crystal  symmetry  functional  result
monoclinic Tl₂NbI₄Br₂  C2/m  r2SCAN+rVV10  electron mass 21° off the ab-plane normal 1.2 mₑ; b-axis electron effective mass 1.6 mₑ; electron effective mass along an axis tilted 2 degrees from [10−1] 1.7 mₑ
monoclinic Zr₃AsTe₃  P2₁/m  r2SCAN+rVV10  ωp 2.71 eV; √⟨v_F²⟩ 3.97 ×10⁵ m/s; ρ0λ product 28.8 ×10⁻¹⁶ Ω m²; lowest plasma frequency ωp 1.26 eV; largest intraband plasma frequency 3.48 eV; ρλ product along the best axis 19.4 ×10⁻¹⁶ Ω m²
tetragonal Y₂PdPt₄Ga₃  P-4m2  DFT-r2SCAN  DOS(EF) 0.37 per eV per atom
Sr2Pd4Zn5  Fmmm  DFT-r2SCAN  DOS(EF) 0.29 per eV per atom
triclinic C₁₄H₂₆Mo₂N₃NaO₁₇  P1  r2SCAN+U+rVV10  pressure coefficient of the band gap dE_g/dP 57.2 meV/GPa; computed hydrostatic deformation potential of the gap (dE_g/dlnV) -1.15 eV; computed slope of the minimum direct gap vs. ln(V/V0) -1.00 eV; bulk modulus 20.1 GPa
monoclinic Sc₂HfTiN₄  P2/m  DFT-r2SCAN  electron occupation of the 2p subshell per nitrogen atom 4.2; barycentre of the filled part of the N 2p band referenced to the Fermi energy -4.82 eV
tetragonal Ta₂Nb  I4/mmm  DFT-r2SCAN  Ta–Nb nearest-neighbor distance 2.85 Å
monoclinic Sr₂GdRuO₆  C2/m  DFT-r2SCAN  rigidity modulus 54.5 GPa; Young's modulus of elasticity 146 GPa; Poisson's ratio ν 0.33; crystal density 6.30 g/cm3; bulk modulus 145 GPa; Ranganathan–Ostoja-Starzewski anisotropy index 1.6